Calculated properties

We ran DFT-r2SCAN on vacancy-compensated Ho-doped Hf0.5Zr0.5O2 (monoclinic, P21/c) with 18.8% Ho on cation sites and 4.69% vacancies on O sites (fully relaxed Hf13Zr13Ho6O61 supercell, one special quasi-random structure) (remark: not checked against measurements; the polar phase is strongly distorted; a more distorted form of the stress-free polar phase is lower) and found that its total energy relative to the ferroelectric orthorhombic phase (Pca21) is -21.6 meV per formula unit.